When the (La(Hf)–v(O)) defect complex in ferroelectric orthorhombic hafnium dioxide (charge 0, spin 1/2, on the O site with 3 Hf at a mean 2.10 Å, about C1 symmetry, nucleus: O with 4 Hf at 2.12 to 2.24 Å, 2.17 Å from the atom with the most spin) is calculated with DD-PBE0 on HSE06 geometries (remark: the electron may be partly the host's own), the isotropic ¹⁷O hyperfine coupling a is -10.1 MHz, the axial ¹⁷O hyperfine coupling b (A∥ = a + 2b) is -1.18 MHz, the quadrupole coupling eQVzz/h of ¹⁷O is -1.46 MHz and the net spin on the atom (in its Voronoi cell) is 0.009 electrons. We ran r²SCAN+rVV10 on a surface Ir atom (bonded to 9 Ir, and to Cl of the adsorbate; 1.2 Å below the adsorbate-free surface's top heavy atom; one of 2 alike) beside intact adsorbed InCl3 on O-covered Ir(111) (0.25 ML, fcc sites, 2×2) (surface concentration Γ = 0.98 nm⁻²) (remark: partly dissociated, with a bond stretched by over 18%) and found that its shortest bond length Ir-Ir is 2.71 Å, its longest bond length Ir-Ir is 2.74 Å and its bond length Ir-Cl (to the adsorbate) is 2.38 Å.